{"formula": "Ge dangling bond (backed by two Ge and one O) with P in place of the Ge near the interface of HfO2 on Ge(001)", "case": "0.3 Å into the Ge from interface 2, the lower (001) face of Ge against HfO2", "xc": "r2SCAN", "remark": "one site in one model; shallow levels aren't counted", "stable defect charge state q from VBM to CBM of Ge [e]": 0.00}
{"formula": "Ge dangling bond with two Ge back bonds and one O back bond near the Ge(001)/GeO2 interface after F addition", "case": "0.8 Å into the Ge from interface 1", "xc": "HSE06", "remark": "one site in one model; shallow levels aren't counted; a lower structure may be missing", "stable defect charge state q from VBM to CBM of Ge [e]": 0.00}